HfTiAuN in Cmcm, (001) surface, 4.3 Å film
functional: PBEsol
work function: 3.9 eV

SrCaAg2, (110) film, about 11 Å thick
functional: PBEsol
work function: 2.7 eV

CHf5N4 in C2/m, monoclinic, (100)-oriented surface, 4.6 Å film
functional: HSEsol
work function: 4.4 eV

AuY3Zn2 in P-3m1, trigonal, (11-20)-oriented surface, 5.0 Å film
functional: r2SCAN+SOC
work function: 3.5 eV

YPd3Au4 in Immm, (010) surface, 10.3 Å film
functional: HSE06
work function: 4.3 eV

In3PtSc4 in P4/mmm, tetragonal, (110)-oriented surface, 4.6 Å film
functional: HSE06
work function: 3.6 eV

AgCu2La8 in C2/m, monoclinic, (010)-oriented surface, 7.7 Å film
functional: r2SCAN+SOC
work function: 2.9 eV

AlCuZn2 in I4/mmm, tetragonal, (100)-oriented surface, 7.5 Å film
functional: LDA
work function: 4.7 eV